| crystal | system | theory | shortest nonbonded O···Ge distance between adsorbate O and surface Ge [Å] | largest-magnitude change in W-C bond length on adsorption (signed) [Å] |
|---|---|---|---|---|
| W(CO)6 adsorbed on germanium (100)-(2×1) with one OH and one H on every dimer, the OH groups lined up on the same side of the row | undissociated, 0.78 molecules/nm² | r2SCAN+rVV10 | 3.01 | -0.020 |